DFT results

compound  space group  case  functional  remark  result
diamond cubic Si  -  substitutional Ga impurity next to a substitutional Ga impurity, minimum-energy configuration at every charge state  DFT-HSE06  -  minimum principal component of the elastic dipole tensor for q = 0 (positive = expansive) -0.9 eV; middle principal value of the elastic dipole tensor Pij at q = 0 (positive = expands the crystal) 9.6 eV; P1 in the 0 charge state (elastic dipole principal values ordered P1 ≥ P2 ≥ P3, positive for dilatation of the crystal) 9.6 eV
monoclinic HfO2  P21/c  Si-for-Hf substitution next to the H interstitial, minimum-energy configuration at every charge state  DD-r2SCAN  not checked against measurements  lowest principal value of the elastic dipole tensor for q = +1, EF = E_VBM (positive = expansive) -4.0 eV; intermediate principal double-force moment of the defect (elastic dipole, positive = expansive), charge +1, Fermi level at the top of the valence band 6.2 eV; highest principal component of the elastic dipole tensor, P_max (charge state +1, Fermi level at the valence band maximum, positive for expansion of the host) 12.7 eV
monoclinic ZrO2  -  interstitial Zr, minimum-energy configuration at every charge state  DFT-r2SCAN  the supercell may bias an open shell's anisotropy; not checked against measurements  lowest principal value of the elastic dipole tensor for q = +3, EF = E_VBM (positive = expansive) 12.7 eV; intermediate principal double-force moment of the defect (elastic dipole, positive = expansive), charge +3, Fermi level at the top of the valence band 25.1 eV; highest principal component of the elastic dipole tensor, P_max (charge state +3, Fermi level at the valence band maximum, positive for expansion of the host) 28.5 eV
beta-SiC  -  C antisite on the Si site next to the H interstitial, minimum-energy configuration at every charge state  DFT-r2SCAN  not checked against measurements  minimum principal component of the elastic dipole tensor for q = 0 (positive = expansive) -13.1 eV; middle principal value of the elastic dipole tensor Pij at q = 0 (positive = expands the crystal) -13.1 eV; P1 in the 0 charge state (elastic dipole principal values ordered P1 ≥ P2 ≥ P3, positive for dilatation of the crystal) 13.6 eV
C  Fd-3m  substitutional As impurity next to a substitutional Mg impurity, minimum-energy configuration at every charge state  DFT-r2SCAN  -  lowest principal value of the elastic dipole tensor for q = +1, EF = E_VBM (positive = expansive) 16.7 eV; intermediate principal double-force moment of the defect (elastic dipole, positive = expansive), charge +1, Fermi level at the top of the valence band 66.2 eV; highest principal component of the elastic dipole tensor, P_max (charge state +1, Fermi level at the valence band maximum, positive for expansion of the host) 66.2 eV
wurtzite GaN  P63mc  Sc-for-Ga substitution, minimum-energy configuration at every charge state  DD-r2SCAN  not checked against measurements  minimum principal component of the elastic dipole tensor for q = 0 (positive = expansive) 5.5 eV; middle principal value of the elastic dipole tensor Pij at q = 0 (positive = expands the crystal) 8.5 eV; P1 in the 0 charge state (elastic dipole principal values ordered P1 ≥ P2 ≥ P3, positive for dilatation of the crystal) 8.5 eV
θ-Al2O3  C2/m  interstitial H next to interstitial H, in its lowest form at each charge  DFT-r2SCAN  the pair may not be bound; not checked against measurements  lowest principal value of the elastic dipole tensor for q = +2, EF = E_VBM (positive = expansive) -0.6 eV; intermediate principal double-force moment of the defect (elastic dipole, positive = expansive), charge +2, Fermi level at the top of the valence band 7.9 eV; highest principal component of the elastic dipole tensor, P_max (charge state +2, Fermi level at the valence band maximum, positive for expansion of the host) 12.4 eV
beta-Si3N4  P63/m  O-for-N substitution next to a Si antisite on the N site, minimum-energy configuration at every charge state  DFT-HSE06  not checked against measurements  lowest principal value of the elastic dipole tensor for q = -2, EF = E_VBM (positive = expansive) 18.7 eV; intermediate principal double-force moment of the defect (elastic dipole, positive = expansive), charge -2, Fermi level at the top of the valence band 26.9 eV; highest principal component of the elastic dipole tensor, P_max (charge state -2, Fermi level at the valence band maximum, positive for expansion of the host) 33.6 eV